First-principles data

When an inhibitor layer of 2,2,6,6-tetramethyl-3,5-heptanedione (enol) (bound by Hthd + NH2* → C11H19O2* + NH3) on amorphous Si3N4 with surface densities of 4.3 NH2 and 4.3 NH per nm² (1.16 nm² cell) is calculated with ωB97M-V//r²SCAN+rVV10 (remark: r2SCAN+rVV10 missed its lab check on layers' densities and losses; one patch of a glass that a learned potential made; the slab has a lower form; this layer may not form), the ΔE per molecule added, θ = 0 → 0.9 nm⁻² is -0.70 eV, the ΔE per molecule added, θ = 0.9 → 1.7 nm⁻² is -0.76 eV and the ΔE per molecule added, θ = 1.7 → 2.6 nm⁻² is 3.15 eV. We ran rev-vdW-DF2 on an ordered monolayer of the thiol C10H5F17S (R-SH → RS* + ½ H2, R = 1H,1H,2H,2H-perfluorodecyl) on bare Cu(100) (remark: not checked against measurements; without the metal adatoms that real thiolates bind; a small difference, which magnifies errors) and found that its reaction energy per additional molecule as coverage goes from 2.25 to 2.63 nm⁻² (negative if favourable) is -2.6 eV and its reaction energy per additional molecule as coverage goes from 2.63 to 3.16 nm⁻² (negative if favourable) is -1.7 eV. When an ordered monolayer of the carboxylic acid C5H10O2 (R-COOH → RCOO* + ½ H2, R = butyl) on bare Mo(110) is calculated with rev-vdW-DF2 (remark: not checked against measurements; a small difference, which magnifies errors; at one density or more, a carboxylate has bent over, and binds through its carbon too), the reaction energy per additional molecule as coverage goes from 3.58 to 4.09 nm⁻² (negative if favourable) is -2.1 eV and the reaction energy per additional molecule as coverage goes from 4.09 to 4.77 nm⁻² (negative if favourable) is -2.4 eV. When an inhibitor layer of butanethiol (bound by BuSH + OH* → C4H9S* + H2O) on amorphous TiO2 with 4.1 OH per nm² (1.46 nm² cell) is calculated with r²SCAN+rVV10 (remark: this method missed its lab check on layers' densities and losses; one patch of a glass that a learned potential made; the full layer is unfavourable at 200 °C and 100 Pa), the ΔE per molecule added, θ = 2 → 2.7 nm⁻² is 0.18 eV and the ΔE per molecule added, θ = 2.7 → 3.4 nm⁻² is 0.60 eV. We ran BEEF-vdW on rev-vdW-DF2 geometries on an ordered monolayer of the thiol C10H5F17S (R-SH → RS* + H*, R = 1H,1H,2H,2H-perfluorodecyl, H* on a surface anion) on bare monoclinic ZrO2(-111) (remark: not checked against measurements; a small difference, which magnifies errors; at one density or more, protons moved, so the layer isn't quite the equation's product) and found that its reaction energy per additional molecule as coverage goes from 2.25 to 3.38 nm⁻² (negative if favourable) is -1.6 eV. We ran optB88-vdW on rev-vdW-DF2 geometries on an ordered monolayer of the thiol C11H22S (R-SH → RS* + H*, R = undec-10-enyl, H* on a surface anion) on bare (-111) surface of the monoclinic polymorph of HfO2 (remark: not checked against measurements; a small difference, which magnifies errors; at one density or more, protons moved, so the layer isn't quite the equation's product) and found that its reaction energy per additional molecule as coverage goes from 2.29 to 4.58 nm⁻² (negative if favourable) is -1.9 eV. We ran optB88-vdW on rev-vdW-DF2 geometries on an ordered monolayer of the thiol C4H10S (R-SH → RS* + H*, R = butyl, H* on a surface anion) on bare rutile SnO2(110) (remark: not checked against measurements; sensitive to the slab's thickness; a small difference, which magnifies errors; at one density or more, the slab's gap closes, so charge may pass between its sides) and found that its reaction energy per additional molecule as coverage goes from 3.11 to 4.66 nm⁻² (negative if favourable) is -0.7 eV. When an ordered monolayer of the silanetriol C8H20O3Si (O-H* + R-Si(OH)3 → O-Si(OH)2R* + H2O, R = octyl) on α-cristobalite SiO2(101) surface with 4.9 single silanol groups per nm² is calculated with r²SCAN+rVV10 on rev-vdW-DF2 geometries (remark: not checked against measurements; the silanes aren't cross-linked; a small difference, which magnifies errors), the reaction energy per additional molecule as coverage goes from 2.45 to 4.90 nm⁻² (negative if favourable) is -1.2 eV. We ran rev-vdW-DF2//r²SCAN+rVV10 on an inhibitor layer of butylphosphonic acid (bound by BuPO3H2 → PC4H10O3* + ½ H2) on bare W(110) (1.48 nm² cell) (remark: r2SCAN+rVV10 missed its lab check on layers' densities and losses) and found that its ΔE per molecule added, θ = 4 → 4.7 nm⁻² is -2.33 eV. When an ordered monolayer of the amine C4H11N (R-NH2 → RNH2*, R = butyl) on bare Ru(0001) substrate is calculated with optB88-vdW on rev-vdW-DF2 geometries (remark: not checked against measurements; a small difference, which magnifies errors), the reaction energy per additional molecule as coverage goes from 3.97 to 4.54 nm⁻² (negative if favourable) is -0.9 eV and the reaction energy per additional molecule as coverage goes from 4.54 to 5.29 nm⁻² (negative if favourable) is -1.4 eV. We ran optB88-vdW on rev-vdW-DF2 geometries on an ordered monolayer of the amine C18H39N (R-NH2 → RNH2*, R = octadecyl) on bare Co(0001) substrate (remark: not checked against measurements; a small difference, which magnifies errors) and found that its reaction energy per additional molecule as coverage goes from 3.81 to 4.76 nm⁻² (negative if favourable) is -2.8 eV and its reaction energy per additional molecule as coverage goes from 4.76 to 5.44 nm⁻² (negative if favourable) is -2.5 eV. When an ordered monolayer of the thiol C12H26S (R-SH → RS* + H*, R = dodecyl, H* on a surface anion) on unmodified AlN (10-10) surface is calculated with rev-vdW-DF2 (remark: not checked against measurements; a small difference, which magnifies errors), the reaction energy per additional molecule as coverage goes from 2.59 to 3.24 nm⁻² (negative if favourable) is -4.0 eV and the reaction energy per additional molecule as coverage goes from 3.24 to 4.32 nm⁻² (negative if favourable) is -3.7 eV.